First-principles data

Task: estimate the r²SCAN result for CuMnIn$_{4}$S$_{8}$ (space group R3m, #160) (T/K = 600) (remark: metallic, and in good metals electrons carry most of the heat; the lattice part leaves out scattering by electrons, so may be too high).
Answer: κ$_{L}$ along a in a single 100 nm grain 1.3 W/(m K), lattice thermal conductivity κ$_{L}$ of an individual 100 nm crystallite along the b axis 1.3 W/(m K) and intragranular κ$_{lat}$ along the c axis (grain size 100 nm) 1.3 W/(m K)